RuO2 (space group I41/amd), (110) surface, 4.0 Å film
functional: PW91
remark: doubtful: it includes the strain energy of another functional's geometry
surface energy: 1.60 J/m²

rock-salt CsCl (space group Fm-3m), (110) surface, 12.2 Å film
functional: r2SCAN+rVV10
remark: doubtful: it includes the strain energy of another functional's geometry
surface energy: 0.27 J/m²

CoNiSe4 (space group P2/m), (110) surface, 11.6 Å film
functional: PET-OMat-S (machine-learned potential)
surface energy: 0.31 J/m²

monoclinic ordered Sc₀.₆Ga₀.₄N (space group C2/m, no. 12), (100) surface plane, 18.0 Å thick layer
functional: PET-OMAD-S+D3(BJ) (machine-learned potential)
surface energy: 3.33 J/m²

orthorhombic TaNbO₅ (space group Pmn2₁, no. 31), (100) surface plane, 3.8 Å thick layer
functional: DFT-PBE
remark: doubtful: it includes the strain energy of another functional's geometry
surface energy: 0.51 J/m²

fcc Cu, (110) surface plane, 7.5 Å thick layer
functional: DFT (LDA)
surface energy: 2.08 J/m²
measured: Cu (fcc, Fm-3m): mean surface energy 1.75 J/m²

scheelite-type AgReO₄, (001) surface plane, 11.3 Å thick layer
functional: SCAN
remark: doubtful: it includes the strain energy of another functional's geometry
surface energy: 0.31 J/m²

orthorhombic ZrTa₂Si₆ (space group C222, no. 21), (001) surface plane, 20.1 Å thick layer
functional: MACE-MPA-0 (machine-learned potential)
surface energy: 1.99 J/m²

MnNi2Ge2 (space group Cmcm), (001) surface, 9.6 Å film
functional: DFT (LDA)
remark: doubtful
surface energy: 0.88 J/m²

CuPt-type In₀.₅Al₀.₅P, (11-20) surface plane, 8.1 Å thick layer
functional: DFT-r2SCAN
remark: doubtful: it includes the strain energy of another functional's geometry
surface energy: 0.81 J/m²

orthorhombic ordered PtGe₀.₅Si₀.₅ (space group Pmma, no. 51), (100) surface plane, 9.8 Å thick layer
functional: DFT-PBEsol
surface energy: 0.77 J/m²

w-BN (space group P6₃mc, no. 186), (11-20) surface plane, 8.9 Å thick layer
functional: SevenNet-l3i5 (machine-learned potential)
surface energy: 2.05 J/m²